Simulation summary

tetragonal GaAgO$_{2}$ in I$\bar{4}$2d / DFT (PBEsol) / frequency of the lowest Γ-point optical mode (negative values denote imaginary frequencies): 33.53 cm⁻¹
hexagonal SnSTe in P6$_{3}$mc, -1% uniaxial strain along [1-100] / r2SCAN+D3(BJ) / frequency of the lowest Γ-point optical mode (negative values denote imaginary frequencies): 24.10 cm⁻¹
tetragonal CrV$_{2}$Ti in P4/mmm / MACE-MPA-0 (machine-learned potential) / frequency of the lowest Γ-point optical mode (negative values denote imaginary frequencies): 105.6 cm⁻¹
gray antimony (Sb), +3% biaxial strain in the (10-10) plane / HSE12s / frequency of the lowest Γ-point optical mode (negative values denote imaginary frequencies): 123.2 cm⁻¹
trigonal CuNiSb$_{2}$ in P$\bar{3}$m1, +2% biaxial strain in the (11-20) plane / hybrid DFT (HSE06) / frequency of the lowest Γ-point optical mode (negative values denote imaginary frequencies): 101.1 cm⁻¹
cubic ordered Hf$_{0.75}$Ti$_{0.25}$C in Pm$\bar{3}$m / hybrid DFT (HSE06) / frequency of the lowest Γ-point optical mode (negative values denote imaginary frequencies): 154.8 cm⁻¹
orthorhombic RhB$_{2}$ in Pmmn / DFT (PBEsol) / frequency of the lowest Γ-point optical mode (negative values denote imaginary frequencies): 93.28 cm⁻¹
wurtzite InP, -2.4% uniaxial strain along [11-20], other dimensions held / DFT (r2SCAN) / frequency of the lowest Γ-point optical mode (negative values denote imaginary frequencies): 51.57 cm⁻¹
ScZrRhCu in F-43m, at 6 GPa / PET-OMAD-S (machine-learned potential) / frequency of the lowest Γ-point optical mode (negative values denote imaginary frequencies): 91.42 cm⁻¹
monoclinic In$_{2}$Y$_{2}$Se$_{5}$S in Cm, -1.5% uniaxial strain along [001] / rVV10 / frequency of the lowest Γ-point optical mode (negative values denote imaginary frequencies): 28.09 cm⁻¹
tetragonal SnAuNiPd in I$\bar{4}$m2 / SevenNet-0 (machine-learned potential) / frequency of the lowest Γ-point optical mode (negative values denote imaginary frequencies): 73.93 cm⁻¹
CdCuOS in P4/nmm, -1.5% biaxial strain in the (100) plane / DFT (r2SCAN) / frequency of the lowest Γ-point optical mode (negative values denote imaginary frequencies): 21.21 cm⁻¹